Computed values

Calculations on NbAg3S2TeSe (space group Cm) with r2SCAN yield a mean distance from Se to its 4 nearest neighbours of 2.601 Å and a mean distance from Te to its 4 nearest neighbours of 2.746 Å. Calculations on HfH2SeS (space group C2/m) with r2SCAN+D3(BJ) yield a mean distance from Se to its 4 nearest neighbours of 2.790 Å and a mean distance from S to its 4 nearest neighbours of 2.664 Å. Calculations on Zn5CdSTe4Se (space group Cm) with HSE06 yield a mean distance from Se to its 4 nearest neighbours of 2.515 Å and a mean distance from Te to its 4 nearest neighbours of 2.687 Å. Calculations on Sn2Sb2Te2Se3 (space group Cm) with r2SCAN yield a mean distance from Se to its 4 nearest neighbours of 2.959 Å and a mean distance from Te to its 4 nearest neighbours of 3.060 Å. With HSE06, we obtain for VCu2LiSe2S2 (space group P2) a mean distance from Se to its 4 nearest neighbours of 2.435 Å and a mean distance from S to its 4 nearest neighbours of 2.299 Å. With r2SCAN, we obtain for InHg2AgTe3Se (space group Cm) a mean distance from Se to its 4 nearest neighbours of 2.680 Å and a mean distance from Te to its 4 nearest neighbours of 2.822 Å. Calculations on Be4Se3S (space group Amm2) with HSE06 yield a mean distance from Se to its 4 nearest neighbours of 2.221 Å. Calculations on Y4SeS3Te2 (space group C2) with HSE06 yield a mean distance from Se to its 4 nearest neighbours of 2.819 Å and a mean distance from S to its 4 nearest neighbours of 2.733 Å. Calculations on Mg2Hg2Se3S (space group Pm) with HSE06 yield a mean distance from Se to its 4 nearest neighbours of 2.614 Å and a mean distance from S to its 4 nearest neighbours of 2.548 Å. Calculations on Li2SiSe3 (space group Cc) with HSE06 yield a mean distance from Se to its 4 nearest neighbours of 2.478 Å. Calculations on ZnHgMg2Te2Se2 (space group Pmm2) with r2SCAN yield a mean distance from Se to its 4 nearest neighbours of 2.609 Å. With r2SCAN, we obtain for Li2CdSiSe2STe (space group Cm) a mean distance from Se to its 4 nearest neighbours of 2.517 Å and a mean distance from S to its 4 nearest neighbours of 2.395 Å. Calculations on Hg4Mg2Se3S3 (space group P1) with HSE06 yield a mean distance from Se to its 4 nearest neighbours of 2.645 Å. With r2SCAN, we obtain for GaHg2CuTe2SeS (space group P1) a mean distance from Se to its 4 nearest neighbours of 2.574 Å. Calculations on Mg3Zn3S2Se4 (space group Cm) with r2SCAN yield a mean distance from Se to its 4 nearest neighbours of 2.513 Å. Calculations on ZnCdMg2Se3S (space group Cm) with r2SCAN yield a mean distance from Se to its 4 nearest neighbours of 2.561 Å and a mean distance from S to its 4 nearest neighbours of 2.460 Å. With HSE06, we obtain for ScGe2SbSe4S (space group Cm) a mean distance from Se to its 4 nearest neighbours of 2.773 Å and a mean distance from S to its 4 nearest neighbours of 2.656 Å. Calculations on Cs2NaLiTeSe (space group I212121) with r2SCAN yield a mean distance from Se to its 4 nearest neighbours of 2.848 Å. With r2SCAN, we obtain for Cd3Se2S (space group Cmc2_1) a mean distance from Se to its 4 nearest neighbours of 2.655 Å. With PBEsol, we obtain for Zn2TeSe (space group Cm) a mean distance from Se to its 4 nearest neighbours of 2.490 Å and a mean distance from Te to its 4 nearest neighbours of 2.619 Å. With HSE06, we obtain for Cd4MgSe4S (space group P1) a mean distance from Se to its 4 nearest neighbours of 2.642 Å. Calculations on Zn2Li2Na2Se3S (space group Cm) with PBEsol yield a mean distance from Se to its 4 nearest neighbours of 2.477 Å and a mean distance from S to its 4 nearest neighbours of 2.462 Å. With HSE06, we obtain for Ga2CuLiSe2S2 (space group C2) a mean distance from Se to its 4 nearest neighbours of 2.447 Å and a mean distance from S to its 4 nearest neighbours of 2.327 Å. Calculations on AgHg2GaSeS3 (space group Cm) with r2SCAN yield a mean distance from Se to its 4 nearest neighbours of 2.602 Å and a mean distance from S to its 4 nearest neighbours of 2.499 Å.